Computed values

Calculations on C₁₂H₃₄Cl₂N₄O₂P₂Pt [P-1] with r²SCAN+rVV10 yield a bulk modulus of 13 GPa.

With r²SCAN, we obtain for Pd₅Si [C2/m] a bulk modulus of 176 GPa.

Calculations on YScPdAg [P4mm] with r²SCAN yield a bulk modulus of 92 GPa.

Calculations on Heusler Co₂ZrSn [Fm-3m] with r²SCAN yield a bulk modulus of 162 GPa.

With r²SCAN+rVV10, we obtain for La₅Sb₄S [Immm] a bulk modulus of 61 GPa.

Calculations on CdInPSe [R3m] with r²SCAN+rVV10 yield a bulk modulus of 62 GPa.

Calculations on GdCBr [C2/m] with r²SCAN+rVV10 yield a bulk modulus of 33 GPa.

With r²SCAN+rVV10, we obtain for La₆P₂TeSe₃ [C2/m] a bulk modulus of 72 GPa.

Calculations on Ca₃In₄Sn [Cmcm] with r²SCAN yield a bulk modulus of 42 GPa.

Calculations on Tb₂Tl [Pmmn] with r²SCAN yield a bulk modulus of 58 GPa.

Calculations on GaSiS₃ [P-31m] with r²SCAN+rVV10 yield a bulk modulus of 41 GPa.

Calculations on Hf₃Zr₂Ni₂ [C2/m] with r²SCAN yield a bulk modulus of 124 GPa.

With r²SCAN+rVV10, we obtain for BaAuSb [P63/mmc] a bulk modulus of 53 GPa.

Calculations on LaAgAu2Ga2 [P-3m1] with r²SCAN yield a bulk modulus of 96 GPa.

With r²SCAN, we obtain for Ca₂Ag₄Zn₃Ga [P-4m2] a bulk modulus of 65 GPa.

Calculations on La2Pt3Zn4Ga [P-4m2] with r²SCAN yield a bulk modulus of 108 GPa.